Computed values

Rb2MnFeBr6 [C2/m, no. 12] | r2SCAN+U+rVV10 | energy of formation: -1.43 eV per atom
La3Ni6Sb5 [Pmmn, no. 59] | r2SCAN meta-GGA | energy of formation: -0.71 eV per atom
GdIr2B2 [Fddd] | r2SCAN meta-GGA | energy of formation: -0.82 eV per atom
TiNbRhAu [P4mm, no. 99] | r2SCAN meta-GGA | energy of formation: -0.44 eV per atom
ZrPd6Au2 [P42/mnm, no. 136] | r2SCAN meta-GGA | energy of formation: -0.46 eV per atom
ScMg5 [Cmmm] | r2SCAN meta-GGA | energy of formation: -0.01 eV per atom
Ba3AgSn [P21/m, no. 11] | r2SCAN meta-GGA | energy of formation: -0.51 eV per atom
Sc3MgN [Pm-3m, no. 221] | r2SCAN meta-GGA | energy of formation: -0.90 eV per atom
HfMn4Zn [F-43m, no. 216] | r2SCAN meta-GGA | energy of formation: -0.01 eV per atom
Y5CuPb3 [P63/mcm, no. 193] | r2SCAN meta-GGA | energy of formation: -0.65 eV per atom
KBiCl6 [P1, no. 1] | r2SCAN+rVV10 | energy of formation: -1.19 eV per atom
Ba2CaPd9 [R-3m, no. 166] | r2SCAN meta-GGA | energy of formation: -0.49 eV per atom
Ca2Au3Sn2 [R-3m, no. 166] | r2SCAN meta-GGA | energy of formation: -0.70 eV per atom
Ir2In2B [Immm] | r2SCAN meta-GGA | energy of formation: -0.29 eV per atom
K2PrNpO6 [Fm-3m] | r2SCAN meta-GGA | energy of formation: -2.78 eV per atom
K6PdF12 [R-3, no. 148] | r2SCAN meta-GGA | energy of formation: -2.30 eV per atom
CaYV2O6 [P21, no. 4] | r2SCAN+U | energy of formation: -3.13 eV per atom
Pd5Ag2Zn [I4/mmm, no. 139] | r2SCAN meta-GGA | energy of formation: -0.17 eV per atom
Fe5Co6Zn [Immm, no. 71] | r2SCAN meta-GGA | energy of formation: -0.18 eV per atom
Y4ZnIn [P4/mmm] | r2SCAN meta-GGA | energy of formation: -0.33 eV per atom
Zn2InAsO6 [C2/c, no. 15] | r2SCAN meta-GGA | energy of formation: -1.57 eV per atom
Zr3Pt4Zn2 [C2/m, no. 12] | r2SCAN meta-GGA | energy of formation: -0.92 eV per atom
NbPd5Zn [P4/mmm] | r2SCAN meta-GGA | energy of formation: -0.42 eV per atom
Ba5Rh2Zn5 [C2/m, no. 12] | r2SCAN meta-GGA | energy of formation: -0.26 eV per atom